First-principles data

Q: What does CAM-B3LYP give for a neutral K interstitial in KAgRuCl6 (space group P312) (27-atom cell)?
A: The theoretical gap between filled and empty levels is 1.596 eV, the net spin moment of the cell is 5 μB and the largest spin moment on one atom is 1.278 μB.